HfSSe, I_Se (site 1 of 3) in a sheet, 1-in-9 replacement; GGA-PBE (remark: doubtful: it includes the strain energy of another functional's geometry); substitutional energy: 0.51 eV
zinc-blende GaAs [F-43m], Pb_Ga, 1-in-16 replacement; GGA-PBEsol (remark: doubtful); substitutional energy: 1.70 eV
spinel ZnGa2O4 [Fd-3m], Al substituting for Zn, 1 in 4; r²SCAN; substitutional energy: -1.13 eV
TaSiC2 [P3m1], P_C (site 4 of 6), 1-in-18 replacement; PET-OMAD-S (machine-learned potential); substitutional energy: -0.37 eV